Calculated properties

Compound, Space group, Case, Theory, Remark, Result
Nb3Ti6CuO20, "P2/c, #13", spin polarization neglected, HSE06, -, average volume per atom 10.7 Å³/atom
Ta4V2C, Fd-3m, -, r²SCAN, -, ΔH_f -0.30 eV per atom
Li2In3Ge3, P3m1, -, r²SCAN, -, average volume per atom 23.0 Å³/atom
Pt8Y8O27, "Pmm2, #25", (011) surface plane, r²SCAN, may be polar, surface energy per unit area 1.48 J/m^2
RhFeLiSi3, "P-3m1, #164", (0001) surface plane, r²SCAN, -, work function 2.84 eV
La3Cu3Bi2Sb2, I213, "temperature: 300, bands: hse06, carriers: holes, doping: 19", r2SCAN's bands fitted to HSE06's (with spin-orbit coupling), -, bandgap of the input band structure (HSE06 with SOC) 0.26 eV
monoclinic ScOF, -, temperature: 300, Boltzmann equation in r2SCAN, -, average lattice thermal conductivity at room temperature (r2SCAN) 8 W/m-K; smallest principal value of the lattice thermal conductivity tensor at room temperature from the Boltzmann transport equation with r²SCAN 6.45 W/m-K; r2SCAN Boltzmann-transport lattice thermal conductivity anisotropy (highest/lowest direction) at room temperature 1.46; average phonon broadening relative to mode frequency at room temperature from the BTE with the r2SCAN functional 1.86 %; off-diagonal share of the lattice thermal conductivity at room temperature from r2SCAN Boltzmann transport 6.94 %
YSbO3, "Pnma, #62", -, r2SCAN+rVV10, -, modulus of rigidity (G) 53 GPa; Young's modulus (Y) 139 GPa